BaCaLaAsO6 (F-43m) | r2SCAN meta-GGA | electron band mass: 0.46 mₑ
rhombohedral Sc₂MgO₄ (R3m) | DFT-LDA | electron band mass: 0.81 mₑ
orthorhombic BaSrCa₂Sn₂ (Pmn2₁), +5.4% shear deformation between [001] and [100] | DFT-LDA (remark: doubtful: the gap is so narrow that the bands may be inverted) | electron band mass: 0.18 mₑ
PbSO3 (P21/m), +0.75% biaxial strain in the (010) plane | DFT (PBEsol) | electron band mass: 0.66 mₑ
monoclinic YScTaNbO₈ (P2), -2.4% uniaxial strain parallel to [001] | LAK | electron band mass: 2.16 mₑ
Zr3Ge3N8 (R3) | r2SCAN meta-GGA (remark: doubtful) | electron band mass: 2.04 mₑ
tetragonal MgPbSn₂O₆ (P4/mmm) | DFT (PBEsol) | electron band mass: 0.26 mₑ
rhombohedral Al₈C₄S₃O (R3m), +1.5% biaxial strain parallel to (0001), zero out-of-plane strain | DFT (PBEsol) | electron band mass: 0.31 mₑ